CdAl2Te4 (I-4), at 4 GPa | HSE06@PBE | calculated lowest direct bandgap: 2.395 eV
PbMnO3 (P6_3/mmc) | PBEsol+U | net spin moment: 0.60 μB per atom
Co2FeAl (P4/mmm) | EAM (force field) | volume: 12.2 Å³ per atom
SnGeSb4Te8, atomically thin sheet, uniaxial ε = +2% along the shortest lattice translation | GGA-PBE | ionization potential (IP): 4.84 eV
CdGe2SnTe5 (P3m1) | rev-vdW-DF2 | volume: 28.7 Å³ per atom
ordered Ta0.25Nb0.75Co2 (R3m), (0001)-plane biaxial strain: -1% | PET-OMat-S (machine-learned potential) | strain energy Es: 3.535 meV atom⁻¹ | average in-plane stress (tensile positive): -4.526 GPa
MgO (Fm-3m), -0.8% biaxial strain in the (111) plane | GGA-PBEsol | strain energy Es: 1.494 meV atom⁻¹ | average in-plane stress (tensile positive): -3.227 GPa
In4SbAs3 (P-43m) | DFT-LDA | GH: 25.87 GPa | E_VRH: 67.18 GPa | stiffness matrix element C11: 78.37 GPa | stiffness matrix element C12: 44.16 GPa | stiffness matrix element C44: 34.14 GPa | Poisson's ratio (Voigt–Reuss–Hill average): 0.298